Compound & Symmetry & Case & Method & Remark & Result \\
\hline
normal spinel Mg2O4Ti & Fd-3m, No. 227 & temperature: 300 & Boltzmann equation in r2SCAN+U & - & mean lattice thermal conductivity in r2SCAN+U at 300 K 28.5 W/(m K); lattice thermal conductivity in its worst direction at 300 K by the Boltzmann equation in r2SCAN+U 28.50 W/(m K); ratio of the best direction's lattice thermal conductivity to the worst's at 300 K by the Boltzmann equation in r2SCAN+U 1.00; mean width of the phonons, as a share of their frequency, at 300 K by the Boltzmann equation in r2SCAN+U 0.92 %; share of the lattice thermal conductivity that is tunnelling between modes at 300 K by the Boltzmann equation in r2SCAN+U 2.54 % \\
CmVO4 & P21/c, No. 14 & temperature: 300 & Boltzmann equation in r2SCAN+U & without scattering by spins & mean lattice thermal conductivity in r2SCAN+U at 300 K 2.13 W/(m K); lattice thermal conductivity in its worst direction at 300 K by the Boltzmann equation in r2SCAN+U 1.94 W/(m K); ratio of the best direction's lattice thermal conductivity to the worst's at 300 K by the Boltzmann equation in r2SCAN+U 1.24 \\
Cu3O11Ta3Ti & C2, No. 5 & temperature: 300 & Boltzmann equation in r2SCAN+U & - & mean lattice thermal conductivity in r2SCAN+U at 300 K 1.88 W/(m K); mean width of the phonons, as a share of their frequency, in r2SCAN+U at 300 K 3.8 %; share of the lattice thermal conductivity that is tunnelling between modes at 300 K by the Boltzmann equation in r2SCAN+U 40.84 % \\
MoO4W & Cmmm, No. 65 & temperature: 300 & Boltzmann equation in r2SCAN+U & without scattering by spins & mean lattice thermal conductivity in r2SCAN+U at 300 K 40.5 W/(m K); lattice thermal conductivity in its worst direction at 300 K by the Boltzmann equation in r2SCAN+U 25.39 W/(m K); ratio of the best direction's lattice thermal conductivity to the worst's at 300 K by the Boltzmann equation in r2SCAN+U 2.68 \\
F3Mn3N & Pm-3m, No. 221 & temperature: 300 & Boltzmann equation in r2SCAN+U & without scattering by spins & mean lattice thermal conductivity in r2SCAN+U at 300 K 6.10 W/(m K); lattice thermal conductivity in its worst direction at 300 K by the Boltzmann equation in r2SCAN+U 6.10 W/(m K); ratio of the best direction's lattice thermal conductivity to the worst's at 300 K by the Boltzmann equation in r2SCAN+U 1.00 \\
CuMoO2 & R-3m & temperature: 300 & Boltzmann equation in r2SCAN+U & without scattering by spins & mean lattice thermal conductivity in r2SCAN+U at 300 K 24.4 W/(m K); lattice thermal conductivity in its worst direction at 300 K by the Boltzmann equation in r2SCAN+U 19.99 W/(m K); ratio of the best direction's lattice thermal conductivity to the worst's at 300 K by the Boltzmann equation in r2SCAN+U 1.66 \\
CsCuO & P21/c & temperature: 300 & Boltzmann equation in r2SCAN+U & - & mean lattice thermal conductivity in r2SCAN+U at 300 K 0.46 W/(m K); lattice thermal conductivity in its worst direction at 300 K by the Boltzmann equation in r2SCAN+U 0.34 W/(m K); ratio of the best direction's lattice thermal conductivity to the worst's at 300 K by the Boltzmann equation in r2SCAN+U 1.94; mean width of the phonons, as a share of their frequency, at 300 K by the Boltzmann equation in r2SCAN+U 6.20 %; share of the lattice thermal conductivity that is tunnelling between modes at 300 K by the Boltzmann equation in r2SCAN+U 49.00 % \\
Cu6K4O5 & P-62c, No. 190 & temperature: 300 & Boltzmann equation in r2SCAN+U & - & mean lattice thermal conductivity in r2SCAN+U at 300 K 0.58 W/(m K); lattice thermal conductivity in its worst direction at 300 K by the Boltzmann equation in r2SCAN+U 0.46 W/(m K); ratio of the best direction's lattice thermal conductivity to the worst's at 300 K by the Boltzmann equation in r2SCAN+U 1.78; mean width of the phonons, as a share of their frequency, at 300 K by the Boltzmann equation in r2SCAN+U 6.70 %; share of the lattice thermal conductivity that is tunnelling between modes at 300 K by the Boltzmann equation in r2SCAN+U 43.00 % \\
Na2PbNiO4 & C2/m & temperature: 300 & Boltzmann equation in r2SCAN+U & without scattering by spins & mean lattice thermal conductivity in r2SCAN+U at 300 K 3.51 W/(m K); lattice thermal conductivity in its worst direction at 300 K by the Boltzmann equation in r2SCAN+U 3.46 W/(m K); ratio of the best direction's lattice thermal conductivity to the worst's at 300 K by the Boltzmann equation in r2SCAN+U 1.04 \\
3R-CuO2Sc & - & temperature: 300 & Boltzmann equation in r2SCAN+U & - & mean lattice thermal conductivity in r2SCAN+U at 300 K 24.6 W/(m K); lattice thermal conductivity in its worst direction at 300 K by the Boltzmann equation in r2SCAN+U 20.67 W/(m K); ratio of the best direction's lattice thermal conductivity to the worst's at 300 K by the Boltzmann equation in r2SCAN+U 1.57; mean width of the phonons, as a share of their frequency, at 300 K by the Boltzmann equation in r2SCAN+U 1.59 %; share of the lattice thermal conductivity that is tunnelling between modes at 300 K by the Boltzmann equation in r2SCAN+U 0.61 % \\
Lu7BiMo4O24 & P2 & temperature: 300 & Boltzmann equation in r2SCAN+U & - & mean lattice thermal conductivity in r2SCAN+U at 300 K 2.21 W/(m K); lattice thermal conductivity in its worst direction at 300 K by the Boltzmann equation in r2SCAN+U 1.96 W/(m K); ratio of the best direction's lattice thermal conductivity to the worst's at 300 K by the Boltzmann equation in r2SCAN+U 1.28; mean width of the phonons, as a share of their frequency, in r2SCAN+U at 300 K 3.0 %; share of the lattice thermal conductivity that is tunnelling between modes at 300 K by the Boltzmann equation in r2SCAN+U 26.17 % \\
Mg4VO5 & R-3m & temperature: 300 & Boltzmann equation in r2SCAN+U & without scattering by spins & mean lattice thermal conductivity in r2SCAN+U at 300 K 25.8 W/(m K) \\
MoO4Zn3 & P-4m2, No. 115 & temperature: 300 & Boltzmann equation in r2SCAN+U & without scattering by spins & mean lattice thermal conductivity in r2SCAN+U at 300 K 17.5 W/(m K); lattice thermal conductivity in its worst direction at 300 K by the Boltzmann equation in r2SCAN+U 14.56 W/(m K); ratio of the best direction's lattice thermal conductivity to the worst's at 300 K by the Boltzmann equation in r2SCAN+U 1.30 \\
Zn3MnO4 & I-42m & temperature: 300 & Boltzmann equation in r2SCAN+U & without scattering by spins & mean lattice thermal conductivity in r2SCAN+U at 300 K 33.3 W/(m K); lattice thermal conductivity in its worst direction at 300 K by the Boltzmann equation in r2SCAN+U 32.23 W/(m K); ratio of the best direction's lattice thermal conductivity to the worst's at 300 K by the Boltzmann equation in r2SCAN+U 1.05 \\
Mg2NiO3 & P63/mmc, No. 194 & temperature: 300 & Boltzmann equation in r2SCAN+U & without scattering by spins & mean lattice thermal conductivity in r2SCAN+U at 300 K 16.82 W/(m K); lattice thermal conductivity in its worst direction at 300 K by the Boltzmann equation in r2SCAN+U 11.38 W/(m K); ratio of the best direction's lattice thermal conductivity to the worst's at 300 K by the Boltzmann equation in r2SCAN+U 1.72 \\
BaK2Ni3O6 & P-1, No. 2 & temperature: 300 & Boltzmann equation in r2SCAN+U & without scattering by spins & mean lattice thermal conductivity in r2SCAN+U at 300 K 2.93 W/(m K); lattice thermal conductivity in its worst direction at 300 K by the Boltzmann equation in r2SCAN+U 1.38 W/(m K); ratio of the best direction's lattice thermal conductivity to the worst's at 300 K by the Boltzmann equation in r2SCAN+U 3.24 \\
NiO3Pt & R3c, No. 161 & temperature: 300 & Boltzmann equation in r2SCAN+U & without scattering by spins & mean lattice thermal conductivity in r2SCAN+U at 300 K 43.5 W/(m K); lattice thermal conductivity in its worst direction at 300 K by the Boltzmann equation in r2SCAN+U 41.21 W/(m K); ratio of the best direction's lattice thermal conductivity to the worst's at 300 K by the Boltzmann equation in r2SCAN+U 1.16 \\
TlCuO & C2/c & temperature: 300 & Boltzmann equation in r2SCAN+U & - & mean lattice thermal conductivity in r2SCAN+U at 300 K 0.52 W/(m K); lattice thermal conductivity in its worst direction at 300 K by the Boltzmann equation in r2SCAN+U 0.40 W/(m K); ratio of the best direction's lattice thermal conductivity to the worst's at 300 K by the Boltzmann equation in r2SCAN+U 1.57; mean width of the phonons, as a share of their frequency, at 300 K by the Boltzmann equation in r2SCAN+U 7.30 %; share of the lattice thermal conductivity that is tunnelling between modes at 300 K by the Boltzmann equation in r2SCAN+U 41.00 % \\
Hf3O16V4 & P-1, No. 2 & temperature: 300 & Boltzmann equation in r2SCAN+U & - & mean lattice thermal conductivity in r2SCAN+U at 300 K 2.45 W/(m K); lattice thermal conductivity in its worst direction at 300 K by the Boltzmann equation in r2SCAN+U 2.24 W/(m K); ratio of the best direction's lattice thermal conductivity to the worst's at 300 K by the Boltzmann equation in r2SCAN+U 1.19; mean width of the phonons, as a share of their frequency, in r2SCAN+U at 300 K 2.5 %; share of the lattice thermal conductivity that is tunnelling between modes at 300 K by the Boltzmann equation in r2SCAN+U 27.47 % \\
Gd7Mo7O30 & R-3, No. 148 & temperature: 300 & Boltzmann equation in r2SCAN+U & without scattering by spins & mean lattice thermal conductivity in r2SCAN+U at 300 K 1.63 W/(m K); lattice thermal conductivity in its worst direction at 300 K by the Boltzmann equation in r2SCAN+U 1.62 W/(m K); ratio of the best direction's lattice thermal conductivity to the worst's at 300 K by the Boltzmann equation in r2SCAN+U 1.01 \\
F6FeGa & R-3, No. 148 & temperature: 300 & Boltzmann equation in r2SCAN+U & without scattering by spins & mean lattice thermal conductivity in r2SCAN+U at 300 K 8.90 W/(m K); lattice thermal conductivity in its worst direction at 300 K by the Boltzmann equation in r2SCAN+U 7.66 W/(m K); ratio of the best direction's lattice thermal conductivity to the worst's at 300 K by the Boltzmann equation in r2SCAN+U 1.48 \\
Mg3O4V & I4/mmm, No. 139 & temperature: 300 & Boltzmann equation in r2SCAN+U & without scattering by spins & mean lattice thermal conductivity in r2SCAN+U at 300 K 40.3 W/(m K); lattice thermal conductivity in its worst direction at 300 K by the Boltzmann equation in r2SCAN+U 37.69 W/(m K); ratio of the best direction's lattice thermal conductivity to the worst's at 300 K by the Boltzmann equation in r2SCAN+U 1.11 \\
MgNiO2 & R-3m, No. 166 & temperature: 300 & Boltzmann equation in r2SCAN+U & without scattering by spins & mean lattice thermal conductivity in r2SCAN+U at 300 K 25.8 W/(m K); lattice thermal conductivity in its worst direction at 300 K by the Boltzmann equation in r2SCAN+U 22.68 W/(m K); ratio of the best direction's lattice thermal conductivity to the worst's at 300 K by the Boltzmann equation in r2SCAN+U 1.21 \\
Ni11O13Zn2 & Immm, No. 71 & - & Boltzmann equation in r2SCAN+U & without scattering by spins & mean lattice thermal conductivity in r2SCAN+U at 300 K 23.3 W/(m K) \\
BeO4W & I41/amd, No. 141 & temperature: 300 & Boltzmann equation in r2SCAN+U & - & mean lattice thermal conductivity in r2SCAN+U at 300 K 22.9 W/(m K); lattice thermal conductivity in its worst direction at 300 K by the Boltzmann equation in r2SCAN+U 20.19 W/(m K); ratio of the best direction's lattice thermal conductivity to the worst's at 300 K by the Boltzmann equation in r2SCAN+U 1.20; mean width of the phonons, as a share of their frequency, at 300 K by the Boltzmann equation in r2SCAN+U 1.20 %; share of the lattice thermal conductivity that is tunnelling between modes at 300 K by the Boltzmann equation in r2SCAN+U 2.00 % \\